Simulation summary

crystal & system & functional & remark & s-channel spin population in the atom's projector augmented-wave sphere [electrons] & atomic p spin population (PAW sphere) [electrons] & d contribution to the atomic spin moment inside the PAW sphere [electrons] \\
\hline
low-density amorphous InGaZnO4 (4.75 g/cm³) & Ga atom (neighbours O at 1.84, 1.85, 1.89 and 2.02 Å; nearest metal Zn at 2.78 Å; 2.25 Å from the defect) at an O vacancy with one H 4.1 Å away (charge 0; as H on metal; the missing O was bonded to 1 In and 2 Ga; the metals nearest to the vacant site are In at 1.7 Å, Ga at 2.3 Å, Zn at 2.3 Å, Zn at 3.8 Å and Ga at 3.8 Å) & r2SCAN & a learned potential made the glass; this form is never the stable one in HSE06 & 0.002 & 0.013 & 0.011 \\